| Formula | Space group | Theory | Result |
|---|---|---|---|
| Ca2Ga4Pd5 | Fmmm, #69 | r2SCAN meta-GGA | Ga quadrupolar coupling magnitude 37.4 MHz; position of the highest-frequency peak in the gallium NQR spectrum 19.4 MHz |
| AgAl2MgSr | Imm2, #44 | r2SCAN meta-GGA | Mg quadrupolar coupling magnitude 1.44 MHz; position of the highest-frequency peak in the magnesium NQR spectrum 0.431 MHz; V_zz(Ag) 6.30 ×10²¹ V/m²; (V_xx − V_yy)/V_zz at the Ag site 0.13 |
| CeMoO6Pa | P-31c, #163 | r2SCAN+U | O quadrupolar coupling magnitude 2.10 MHz; position of the highest-frequency peak in the oxygen NQR spectrum 0.595 MHz |
| CuO2Pt | Pmna, #53 | r2SCAN+U | O quadrupolar coupling magnitude 2.57 MHz; position of the highest-frequency peak in the oxygen NQR spectrum 0.726 MHz |
| Cl3CsZn | C2/m, #12 | r2SCAN+rVV10 | Zn quadrupolar coupling magnitude 13.3 MHz; position of the highest-frequency peak in the zinc NQR spectrum 3.71 MHz |
| CaGa6Mg2 | P6/mmm, #191 | r2SCAN meta-GGA | Mg quadrupolar coupling magnitude 1.36 MHz; position of the highest-frequency peak in the magnesium NQR spectrum 0.409 MHz; V_zz(Ga) 7.82 ×10²¹ V/m²; (V_xx − V_yy)/V_zz at the Ga site 0.68; Ga quadrupolar coupling magnitude 32.3 MHz; position of the highest-frequency peak in the gallium NQR spectrum 17.4 MHz |
| AgCa3Ga3Ge2 | P-62m, #189 | r2SCAN meta-GGA | Ge quadrupolar coupling magnitude 71.8 MHz; position of the highest-frequency peak in the germanium NQR spectrum 12.0 MHz |
| CuGa5In | P4/mmm, #123 | r2SCAN meta-GGA | In quadrupolar coupling magnitude 127 MHz; position of the highest-frequency peak in the indium NQR spectrum 21.2 MHz |
| CCl2NOP | P21/c, #14 | r2SCAN+rVV10 | O quadrupolar coupling magnitude 4.09 MHz; position of the highest-frequency peak in the oxygen NQR spectrum 1.21 MHz; V_zz(N) 4.98 ×10²¹ V/m²; (V_xx − V_yy)/V_zz at the N site 0.25; N quadrupolar coupling magnitude 2.46 MHz; position of the highest-frequency peak in the nitrogen NQR spectrum 2.00 MHz |
| Br2Mg2S | R-3m, #166 | r2SCAN+rVV10 | S quadrupolar coupling magnitude 2.28 MHz; position of the highest-frequency peak in the sulfur NQR spectrum 1.14 MHz; V_zz(Br) -0.63 ×10²¹ V/m²; (V_xx − V_yy)/V_zz at the Br site 0.00; Br quadrupolar coupling magnitude 4.72 MHz; position of the highest-frequency peak in the bromine NQR spectrum 2.36 MHz |
| BaAl | R-3m | r2SCAN+rVV10 | Al quadrupolar coupling magnitude 3.39 MHz; position of the highest-frequency peak in the aluminum NQR spectrum 1.02 MHz |
| La6O12Sb4Se3 | Fd-3m, #227 | r2SCAN meta-GGA | Sb quadrupolar coupling magnitude 446 MHz; position of the highest-frequency peak in the antimony NQR spectrum 134 MHz; V_zz(O) 6.57 ×10²¹ V/m²; (V_xx − V_yy)/V_zz at the O site 0.13; O quadrupolar coupling magnitude 4.07 MHz; position of the highest-frequency peak in the oxygen NQR spectrum 1.22 MHz |
| AlCu2GaO7Sr2 | Ima2, #46 | r2SCAN+U | Cu quadrupolar coupling magnitude 47.1 MHz; position of the highest-frequency peak in the copper NQR spectrum 23.5 MHz; V_zz(Ga) -9.04 ×10²¹ V/m²; (V_xx − V_yy)/V_zz at the Ga site 0.41; Ga quadrupolar coupling magnitude 37.4 MHz; position of the highest-frequency peak in the gallium NQR spectrum 19.2 MHz |
| CdF12Fr2Zn3 | R-3m, #166 | r2SCAN meta-GGA | Zn quadrupolar coupling magnitude 2.06 MHz; position of the highest-frequency peak in the zinc NQR spectrum 0.609 MHz |
| KLiNp2Te4 | Cmcm, #63 | r2SCAN+rVV10 | Li quadrupolar coupling magnitude 0.046 MHz; position of the highest-frequency peak in the lithium NQR spectrum 0.024 MHz |
| NH4LiSO4 | Pna21 | r2SCAN meta-GGA | N quadrupolar coupling magnitude 0.375 MHz; position of the highest-frequency peak in the nitrogen NQR spectrum 0.374 MHz; V_zz(S) -0.54 ×10²¹ V/m²; (V_xx − V_yy)/V_zz at the S site 0.67; S quadrupolar coupling magnitude 0.908 MHz; position of the highest-frequency peak in the sulfur NQR spectrum 0.486 MHz |
| B2CaLaNi6Pd2 | P6/mmm, #191 | r2SCAN meta-GGA | B quadrupolar coupling magnitude 0.512 MHz; position of the highest-frequency peak in the boron NQR spectrum 0.256 MHz |
| Ce2Ge2LaPd4Si2 | Immm, #71 | r2SCAN meta-GGA | Ge quadrupolar coupling magnitude 35.0 MHz; position of the highest-frequency peak in the germanium NQR spectrum 5.82 MHz; V_zz(Si) 0.92 ×10²¹ V/m²; (V_xx − V_yy)/V_zz at the Si site 0.64 |
| GaIrV | Cmcm, #63 | r2SCAN meta-GGA | Ga quadrupolar coupling magnitude 8.63 MHz; position of the highest-frequency peak in the gallium NQR spectrum 4.95 MHz |
| CsI6NaSn | P312, #149 | r2SCAN+rVV10 | Na quadrupolar coupling magnitude 0.415 MHz; position of the highest-frequency peak in the sodium NQR spectrum 0.208 MHz; V_zz(Sn) -0.41 ×10²¹ V/m²; (V_xx − V_yy)/V_zz at the Sn site 0.00; V_zz(I) 60.2 ×10²¹ V/m²; (V_xx − V_yy)/V_zz at the I site 0.15 |
| ClGaGe | Cmcm, #63 | r2SCAN+rVV10 | Ge quadrupolar coupling magnitude 5.94 MHz; position of the highest-frequency peak in the germanium NQR spectrum 0.988 MHz; V_zz(Cl) -13.8 ×10²¹ V/m²; (V_xx − V_yy)/V_zz at the Cl site 0.85; Cl quadrupolar coupling magnitude 27.3 MHz; position of the highest-frequency peak in the chlorine NQR spectrum 15.2 MHz |
| Al2BaTe4 | I4/m, #87 | r2SCAN+rVV10 | Al quadrupolar coupling magnitude 0.059 MHz; position of the highest-frequency peak in the aluminum NQR spectrum 0.018 MHz; V_zz(Te) -23.5 ×10²¹ V/m²; (V_xx − V_yy)/V_zz at the Te site 0.06 |
| Mg2NiPd | P4/mmm | r2SCAN meta-GGA | Ni quadrupolar coupling magnitude 3.60 MHz; position of the highest-frequency peak in the nickel NQR spectrum 1.80 MHz; V_zz(Pd) 3.51 ×10²¹ V/m²; (V_xx − V_yy)/V_zz at the Pd site 0.00; Pd quadrupolar coupling magnitude 56.0 MHz; position of the highest-frequency peak in the palladium NQR spectrum 16.8 MHz |
| C7H7MgNO6 | C2/c | r2SCAN+rVV10 | Mg quadrupolar coupling magnitude 9.50 MHz; position of the highest-frequency peak in the magnesium NQR spectrum 2.60 MHz |